DFT results

Crystal & System & Method & Remark & Direct NMP hole capture cross section, 300 K, charge state 0 [cm²] \\
\hline
monoclinic HfO$_2$ & vanadium replacing Hf, total spin moment of 0 μB in the +1 charge state and 1 μB in the 0 charge state & HISS + one-dimensional multiphonon theory with HSE06 coupling & the host also self-traps holes; depends on where the coupling is taken; such values missed their lab check badly, and real capture can be far faster & 1e-15 \\